Computed values

With r2SCAN, we obtain for V2BeBP (P-6m2) a density of 4.85 g/cm³, an energy above competing phases of 76 meV/atom, a cohesive energy of 5.21 eV/atom and a states at Fermi level of 0.34 per eV per atom.

Calculations on La3SnC (Pm-3m) with r2SCAN yield a density of 6.37 g/cm³, an energy above competing phases of -19 meV/atom and a states at Fermi level of 0.48 per eV per atom.

Calculations on Pb2BiVO6 (Cmc21) with r2SCAN yield a density of 7.76 g/cm³, an energy above competing phases of 6 meV/atom and a cohesive energy of 4.74 eV/atom.

With PBEsol, we obtain for LiAu3 (Pm-3m) a density of 15.69 g/cm³ and a states at Fermi level of 0.30 per eV per atom.

Calculations on NaCrTe2 (P-3m1) with r2SCAN+rVV10 yield a density of 5.30 g/cm³, an energy above competing phases of -52 meV/atom and a cohesive energy of 3.23 eV/atom.

With r2SCAN, we obtain for LiReAl2 (I4/mmm) a density of 7.52 g/cm³, a cohesive energy of 4.25 eV/atom and a states at Fermi level of 0.037 per eV per atom.

With r2SCAN+rVV10, we obtain for Cs2BaHgSb2 (Pmc21) a density of 5.79 g/cm³, an energy above competing phases of 26 meV/atom and a cohesive energy of 2.44 eV/atom.

Calculations on Li2Rh3Ge (R-3m) with r2SCAN yield a density of 7.15 g/cm³, an energy above competing phases of 267 meV/atom, a cohesive energy of 4.13 eV/atom and a states at Fermi level of 0.59 per eV per atom.